First-principles data

Within r2SCAN, monoclinic CsEuC2O6 [C2/c] is found to have a V/N of 15.0 Å³/atom.

Within r2SCAN, tetragonal Zn2Ir5SiB2 [P4/mbm] is found to have a density of states at the Fermi level of 0.12 per eV per atom.

triclinic C11H13NO3S [P-1] was studied in r²SCAN+rVV10, where its 2p orbital population per N atom (occupied states) equals 3.7, its occupied N 2p band center relative to the valence band maximum equals -5.97 eV, its 3p orbital population per S atom (occupied states) equals 4.3 and its occupied S 3p band center relative to the valence band maximum equals -1.06 eV.

triclinic C10H9N3 [P-1] was studied in r²SCAN+rVV10 shifted to the HSE06 gap, where its threshold energy for direct absorption of 1 per micrometer equals 3.53 eV, its theoretical optical absorption onset relative to Eg equals 0.08 eV, its threshold energy for direct absorption of 10 per micrometer equals 3.64 eV, its 589 nm absorption coefficient due to k-conserving transitions equals 0.00 per μm and its maximum theoretical PV efficiency for a 0.5-micrometer-thick absorber (direct absorption only) equals 1.1 %.

tetragonal VRhH (vanadium rhodium hydride) [P4/mmm] was studied in r2SCAN, where its 400–700 nm absorption cross section per volume of a sphere in water in the small-particle limit equals 8.9 μm²/μm³ and its 700–1350 nm absorption cross section per volume of a sphere in water in the small-particle limit equals 3.5 μm²/μm³.

Within r2SCAN, Ag2P7 [C2/m] is found to have an elastic constant C46 of -4.0 GPa.

Within r2SCAN, tetragonal intermetallic La5Pt2Bi [I4/mcm] is found to have a worst-axis ρ0λ of 40.1 ×10⁻¹⁶ Ω m² and a spin polarization P of the electric current of 11 %.

Within r2SCAN, rhombohedral intermetallic MgHf2Rh4Sn [R-3m] is found to have an unscreened free-electron (Drude) plasma energy of 3.73 eV, a ħω of the lowest plasmon of 14.48 eV, a solar energy absorption of an opaque layer of 50 %, a daylight transmission at 10 nm thickness of 35 %, a hyperbolic spectral bandwidth Δ(ħω) of 0.00 eV and an absorptive part ε2 of the interband dielectric function averaged from 800 to 2500 nm of 23.

Within r2SCAN, Chevrel-phase Mo6CeSe8 is found to have a magnetic moment per atom of 0.03 μB/atom.

monoclinic VTiMnSe2S2 [Cm] was studied in r2SCAN, where its V/N equals 19.2 Å³/atom.

Within r2SCAN, Sr2Sb2O7 [Imma] is found to have a splitting of the top two valence bands of 0.11 eV.

Lu2Co12P7 [P-6] was studied in r2SCAN, where its magnetization equals 0.30 T and its spin polarisation at the Fermi level equals 26 %. Experiment gives Lu2Co12P7 (P-6) a saturation moment per atom of 0.19 μB.

rhombohedral Y8PSe4S3 [R-3m] was studied in r2SCAN, where its optical reflectivity R at 450 nm equals 14 %, its optical reflectivity R at 550 nm equals 51 %, its optical reflectivity R at 633 nm equals 67 % and its optical reflectivity R at 650 nm equals 69 %.

Cu3Mo4O12 [R-3] was studied in r²SCAN+U, where its magnetic moment per atom equals 0.16 μB/atom.

Within r2SCAN, orthorhombic intermetallic Mg5Ag2In4 [Pbam] is found to have a plasma energy ħω_p of 6.01 eV, an rms electron group velocity at EF of 9.35 ×10⁵ m/s, a product of electrical resistivity ρ and carrier mean free path λ of 13.6 ×10⁻¹⁶ Ω m², a lowest Drude plasma frequency of 5.11 eV, a largest intraband plasma frequency of 7.09 eV and a ρλ product along the best axis of 10.5 ×10⁻¹⁶ Ω m².

Within r²SCAN+U, orthorhombic Sr2VMoO6 (strontium vanadium molybdenum oxide) [Pmmm] is found to have a maximum integrated spin magnetization within an atomic sphere of 1.33 Bohr magnetons.

Within r²SCAN+rVV10 shifted to the HSE06 gap, tetragonal K3ZnCl5 (potassium zinc chloride) [I4/mcm] is found to have a threshold energy for direct absorption of 1 per micrometer of 5.89 eV, a theoretical optical absorption onset relative to Eg of 0.19 eV, a threshold energy for direct absorption of 10 per micrometer of 6.82 eV, a 589 nm absorption coefficient due to k-conserving transitions of 0.00 per μm and a maximum theoretical PV efficiency for a 0.5-micrometer-thick absorber (direct absorption only) of 0.0 %.

Within r2SCAN, Cr4Ir5Zn [P4/mmm] is found to have a density of states at the Fermi energy including spin-orbit interaction of 1.00 per eV per atom and a spin-orbit-corrected cohesive energy E_coh of 4.98 eV per atom.

Within r²SCAN+U, monoclinic K2LiNpBr6 (potassium lithium neptunium bromide) [P21/c] is found to have a site-resolved magnetic moment (Np) of 3.77 Bohr magnetons.

tetragonal ScTaVO6 (scandium tantalum vanadium oxide) [P42nm] was studied in r²SCAN+U, where its effective valence band density of states (300 K) equals 8e+20 cm⁻³, its separation of the two highest valence bands in the VBM spin channel equals 0.00 eV and its energy offset to the valence-band maximum of the other spin channel equals 0.65 eV.

Within r2SCAN, orthorhombic CdP3 (cadmium phosphide) [Pmmn] is found to have an imaginary dielectric function ε2 (interband only) at 3 eV of 6.5 and an imaginary dielectric function ε2 (interband only) at 5 eV of 13.

Within r²SCAN+rVV10, BaNdAgS3 [Cmcm] is found to have a V/N of 25.1 Å³/atom.

trigonal TlPbLaBr6 (thallium lead lanthanum bromide) [P-31c] was studied in r²SCAN+rVV10, where its formation energy from the elements equals -1.52 eV per atom.

Mg4VO5 [I4/m] was studied in r²SCAN+U shifted to the HSE06 gap, where its refractive index at 589 nm (E ⊥ c) equals 1.81 and its refractive index along the c axis at 589 nm equals 1.85.

tetragonal Al2Ir2NiCoHf2 [P-4m2] was studied in r2SCAN, where its density of states at the Fermi energy including spin-orbit interaction equals 0.40 per eV per atom and its spin-orbit-corrected cohesive energy E_coh equals 6.01 eV per atom.

Within r²SCAN+rVV10, EuBr2 [P4/n] is found to have an elastic constant C16 of 1.6 GPa.

Within r²SCAN+rVV10 shifted to the HSE06 gap, monoclinic C2H10As2N2O4 [C2/c] is found to have a long-wavelength index of refraction of 1.71, a high-frequency relative permittivity of 2.92, an optical constant n at 589 nm of 1.74, a long-wavelength birefringence of 0.065, a birefringence at a wavelength of 589 nm of 0.072 and an Abbe number of 36.

Within r2SCAN, monoclinic BaNbO6As [P21/c] is found to have a b-axis hole mass mh,b of 1.3 m0 and an effective mass of holes at 2° to the a-axis of 5.0 m0.

Within r2SCAN, tetragonal intermetallic Sc4FeIn3 [P4/mmm] is found to have a 3d orbital population per Sc atom (occupied states) of 1.9, an occupied Sc 3d band centre relative to EF of -1.52 eV, a 3d orbital population per Fe atom (occupied states) of 6.8, an occupied Fe 3d band centre relative to EF of -1.85 eV, a 5s orbital population per In atom (occupied states) of 1.2 and an occupied In 5s band centre relative to EF of -5.95 eV.

monoclinic AuAt [C2/m] was studied in r²SCAN+rVV10, where its in-plane electron effective mass equals 0.31 m0, its electron DOS effective mass equals 0.33 m0, its conduction band effective density of states Nc at 300 K equals 4.7e+18 cm⁻³, its energy difference between the first and second conduction bands equals 0.51 eV, its mh* equals 0.37 m0 and its in-plane hole effective mass equals 0.33 m0.

orthorhombic intermetallic TbPtGa [Pnma] was studied in r2SCAN, where its gallium electric field gradient (Vzz) equals 7.84 ×10²¹ V/m², its quadrupole asymmetry parameter for gallium equals 0.14, its absolute value of eQV_zz/h at the gallium nucleus equals 32.4 MHz and its highest Ga NQR frequency equals 16.3 MHz.

Within r2SCAN, Ba2CaAu4Ge3 [P-4m2] is found to have a 5p orbital population per Ba atom (occupied states) of 6.0, an occupied Ba 5p band centre relative to EF of -13.70 eV, a 5d orbital population per Au atom (occupied states) of 9.7, an occupied Au 5d band centre relative to EF of -4.85 eV, a 4s orbital population per Ge atom (occupied states) of 1.7 and an occupied Ge 4s band centre relative to EF of -8.31 eV.